C$_4$H$_4$TlI$_3$N$_2$ (P-1)
functional: LDA
remark: doubtful: it includes the strain energy of another functional's geometry
energy of formation: -0.19 eV per atom

PtNi4Al5 (P4/m)
functional: PBEsol
energy of formation: -0.71 eV per atom

In1 Mn1 Ni6 (P4/mmm)
functional: MS1
remark: doubtful: it includes the strain energy of another functional's geometry
energy of formation: -0.11 eV per atom

H4 Pd1 Sr2 (I4/mmm)
functional: RPA@r2SCAN
energy of formation: -0.60 eV per atom

InGaAlTe3 (Cm)
functional: rev-vdW-DF2
energy of formation: -0.33 eV per atom

Bi1 Ir1 La1 O6 (P-31c)
functional: SevenNet-l3i5 (machine-learned potential)
energy of formation: -1.59 eV per atom

Au4 Cr1 (C2/m)
functional: MS0
remark: doubtful: it includes the strain energy of another functional's geometry
energy of formation: -0.09 eV per atom

Ge1 Li2 Te3 (P1)
functional: PBEsol
energy of formation: -0.46 eV per atom

Bi2 Hg1 Sn1 (Fm-3m)
functional: PBEsol
energy of formation: 0.06 eV per atom

CdSnZn2Te4 (I-4)
functional: r2SCAN
energy of formation: -0.37 eV per atom

Ag2 Cl6 Li1 P1 (R3)
functional: HSE06
remark: doubtful: it includes the strain energy of another functional's geometry
energy of formation: -0.89 eV per atom

OsIn3 (P42/mnm)
functional: WC
remark: doubtful: it includes the strain energy of another functional's geometry
energy of formation: 0.02 eV per atom

Al2TiN3 (Cmmm)
functional: HSE06
energy of formation: -1.37 eV per atom

ordered BiSI$_{0.5}$Cl$_{0.5}$ (P3m1)
functional: r2SCAN+D3(BJ)
energy of formation: -0.69 eV per atom

Co1 Pt4 (I4/mmm)
functional: LDA
energy of formation: -0.04 eV per atom

C1 Ga1 Mo1 V1 (P-3m1)
functional: RPA@r2SCAN
energy of formation: -0.35 eV per atom

VTaFe4 (F-43m)
functional: r2SCAN
energy of formation: -0.01 eV per atom

S2 Sc6 Zn1 (P-62c)
functional: PET-OMat-S (machine-learned potential)
energy of formation: -0.78 eV per atom

Ni5 S2 Ti1 (I4/mmm)
functional: r2SCAN+rVV10
energy of formation: -0.50 eV per atom

Ag2 Ba1 O3 Se1 Si1 (Cmm2)
functional: HSE06
energy of formation: -1.60 eV per atom

SnGe9 (I-4m2)
functional: vdW-DF-cx
remark: doubtful: it includes the strain energy of another functional's geometry
energy of formation: 0.03 eV per atom

As2 In7 P2 Sb3 (R3m)
functional: PBEsol
energy of formation: -0.10 eV per atom

Sr2AuPd3Ga4 (P-4m2)
functional: SCAN
remark: doubtful: it includes the strain energy of another functional's geometry
energy of formation: -0.77 eV per atom

Al5 Mn2 Mo1 (I4/mmm)
functional: HSE06
remark: doubtful
energy of formation: -0.16 eV per atom